Calculated properties

tetragonal Cs$_{4}$RbAgO$_{2}$Te (P4/mmm, No. 123)
functional: HSE06
computed bandgap energy: 2.21 eV

HfTaN (P3m1)
functional: r2SCAN
average DOS within approximately ±0.2 eV of the Fermi level: 0.215 states/eV per atom
mean Fermi velocity ⟨v$_{F}$⟩: 5.110 10⁵ m/s
direction-averaged Drude plasma frequency: 3.579 eV
basal-plane Drude plasma energy ħω_p: 3.287 eV
ħω_p,c: 4.100 eV
orientation-averaged ρλ product: 24.18 10⁻¹⁶ Ω m²

hexagonal CuSn (P6/mmm, No. 191)
functional: r2SCAN
remark: without LO-TO splitting
ω$_{max}$(Γ): 193 1/cm

rhombohedral InB$_{5}$P$_{6}$ (R3, No. 146)
functional: r2SCAN
electron band mass: 0.33 m_e

tetragonal ZrPd$_{2}$ (I4/mmm, No. 139), on the lattice of TiPd2
functional: r2SCAN
⟨d$_{NN}$⟩: 2.699 Å
mean bond length between the Zr site and its 14 nearest neighbours: 2.886 Å

orthorhombic ZrW$_{2}$Si$_{6}$ (C222, No. 21)
functional: r2SCAN+rVV10
volume: 14.2 Å3/atom

hexagonal Cs$_{2}$AgAuTe$_{2}$ (P$\bar{6}$m2, No. 187)
functional: r2SCAN
volume: 37.3 Å3/atom

monoclinic Pd$_{2}$Pt$_{2}$Al (C2/m, No. 12)
functional: MACE-MPA-0 (machine-learned potential)
Voigt–Reuss–Hill shear modulus: 43.75 GPa
Young's modulus E in the Hill approximation: 121.9 GPa
Voigt-Reuss-Hill Poisson ratio ν$_{VRH}$: 0.393
polycrystalline longitudinal sound velocity: 4.237 km s⁻¹
speed of sound (shear waves, polycrystal): 1.777 km s⁻¹
θ$_{D}$ from the mean sound velocity: 242.1 K

orthorhombic Ti$_{3}$MoSi$_{2}$ (Fmm2, No. 42), -1% uniaxial strain along [010]
functional: MACE-MPA-0 (machine-learned potential)
remark: without LO-TO splitting
ω$_{max}$(Γ): 351 1/cm

trigonal ZrTa$_{2}$Rh$_{9}$ (P$\bar{3}$m1, No. 164), +2% uniaxial strain along [11-20]
functional: PET-OMat-S (machine-learned potential)
lowest optical phonon frequency at Γ (imaginary shown as negative): 87.78 1/cm

monoclinic Cs$_{2}$BaCa$_{2}$Se$_{4}$ (C2/m, No. 12)
functional: LDA
computed bandgap energy: 1.77 eV

InAl3AsSb3 (R3m)
functional: PBEsol
speed of sound (shear waves, polycrystal): 2.477 km s⁻¹
θ$_{D}$ from the mean sound velocity: 268.2 K

CsK2YNb2O8 (P-3m1)
functional: r2SCAN+D3(BJ)
remark: doubtful: the cell and its end members may not have kept one structure
excess enthalpy over a mechanical mixture of P$\bar{3}$m1 K$_{3}$YNb$_{2}$O$_{8}$ and P$\bar{3}$m1 Cs$_{3}$YNb$_{2}$O$_{8}$: -13.30 meV/atom

cubic TaCo (Pm$\bar{3}$m, No. 221)
functional: HSEsol
remark: not the ground state
computed bandgap energy: 0.00 eV

hexagonal Sr$_{2}$NiAuP$_{2}$ (P$\bar{6}$m2, No. 187)
functional: r2SCAN
remark: without LO-TO splitting
ω$_{max}$(Γ): 306 1/cm

Pb2HgZn3Te6 (P3m1)
functional: r2SCAN
formation energy per atom: -0.38 eV/atom